First-principles data

[DFT (r2SCAN)] perovskite CaZrS3 (Pnma): energy of formation = -2.04 eV per atom
[DFT (r2SCAN)] rhombohedral Ce₂Co₁₅Al₂ (R3̄m, #166): energy of formation = -0.11 eV per atom
[hybrid DFT (HSE06)] rhombohedral Y₉Ga₅S₂₁ (R3, #146): energy of formation = -1.76 eV per atom
[HSE06+D3] monoclinic bismuth diselenide (C2/m, #12): energy of formation = -0.35 eV per atom
[HSE06+D3] PbSbO2I (I4mm): energy of formation = -1.07 eV per atom
[DFT (r2SCAN)] orthorhombic Li₂Cd₅O₅ (Amm2, #38): energy of formation = -1.26 eV per atom
[DFT (r2SCAN)] LaNiSi2 (Cmcm): energy of formation = -0.83 eV per atom
[DFT (r2SCAN)] Zr(SeO4)2 (Pnma): energy of formation = -1.44 eV per atom
[DFT (r2SCAN)] tetragonal TaMnPd₆ (P4/mmm, #123): energy of formation = -0.48 eV per atom
[DFT (r2SCAN)] orthorhombic Hf₄Zr₄N₅ (Pmm2, #25): energy of formation = -1.50 eV per atom
[r2SCAN+rVV10] tetragonal In₈Se (I4/mmm, #139): energy of formation = -0.05 eV per atom
[hybrid DFT (HSE06)] tetragonal Ag₂InBSe₄ (I4̄, #82): energy of formation = -0.35 eV per atom
[DFT (r2SCAN)] SrRh5As2 (Immm): energy of formation = -0.56 eV per atom
[DFT (r2SCAN)] AlB2-type magnesium diboride: energy of formation = -0.18 eV per atom [experiment: formation enthalpy = -13.3 kcal/mol (298 K)]
[r2SCAN+rVV10] yavapaiite-type BaSn(PO₄)₂: energy of formation = -2.64 eV per atom
[DFT (r2SCAN)] AgBTe2 (I-42d): energy of formation = 0.14 eV per atom